{"formula": "MgCu₂GeTe₄", "sg": "I4̄2m", "xc": "DFT (r2SCAN)", "formation energy [eV/atom]": -0.34}
{"formula": "MoGeSi", "sg": "Fdd2", "xc": "DFT (r2SCAN)", "formation energy [eV/atom]": -0.15}
{"formula": "Ta₂PtPd", "sg": "Amm2", "xc": "r²SCAN+SOC", "formation energy [eV/atom]": -0.39}
{"formula": "NbPd₂P₂", "sg": "P3̄m1", "xc": "AM05", "formation energy [eV/atom]": -0.60}
{"formula": "Y₃ScCu₄", "sg": "P4/mmm", "xc": "r²SCAN+SOC", "formation energy [eV/atom]": -0.25}
{"formula": "HfO₂", "sg": "Pa3̄", "measured": "HfO2 (phase not stated): formation enthalpy = -1114 kJ/mol, or -3.849 eV/atom (298 K)", "xc": "MACE-MPA-0 (machine-learned potential)", "formation energy [eV/atom]": -3.61}
{"formula": "Nb2Pt", "sg": "P4/nmm", "xc": "hybrid DFT (HSE06)", "formation energy [eV/atom]": -0.48}
{"formula": "LaCdSi", "sg": "P6₃/mmc", "xc": "hybrid DFT (HSE06)", "formation energy [eV/atom]": -0.56}
{"formula": "Ca₃GeO₅", "sg": "P4̄3m", "xc": "DFT-LDA", "formation energy [eV/atom]": -2.91}
{"formula": "TaPt₂S₃Te₃", "sg": "Cm", "xc": "r²SCAN+D3(BJ)", "formation energy [eV/atom]": -0.52}
{"formula": "Al₆ZrSn", "sg": "Amm2", "xc": "DFT (r2SCAN)", "formation energy [eV/atom]": -0.08}
{"formula": "Sb₃AlN₃P", "sg": "P3m1", "xc": "vdW-DF-cx", "remark": "doubtful: it includes the strain energy of another functional's geometry", "formation energy [eV/atom]": 0.28}
{"formula": "Cd3Sn2Se4Te", "sg": "R3m", "xc": "PET-OMAD-S (machine-learned potential)", "formation energy [eV/atom]": -0.41}
{"formula": "SnGe₃Si₂N₈", "sg": "R3̄m", "xc": "RPA@r²SCAN", "formation energy [eV/atom]": -0.21}
{"formula": "Ca₄MgTe₅", "sg": "R3̄m", "xc": "DFT (r2SCAN)", "formation energy [eV/atom]": -1.73}
{"formula": "MgPb2SnSe4", "sg": "C2/m", "xc": "DFT (r2SCAN)", "formation energy [eV/atom]": -0.78}